Crystal; System; Functional; Maximum Cl–Hf–N valence angle [°]
gaseous HfCl3(NC4H8)⁻; doublet, anion of: trichloro(pyrrolidino)hafnium; ωB97X-D3(BJ); 137
gaseous HfCl3(NEtMe); name: trichloro(ethylmethylamido)hafnium; ωB97X-D3(BJ); 108
gaseous HfCl3(NH2)⁻; doublet, anion of: amidotrichlorohafnium; ωB97X-D3(BJ); 147
gaseous HfCl3(NEt2)⁻; doublet, anion of: trichloro(diethylamido)hafnium; ωB97X-D3(BJ); 133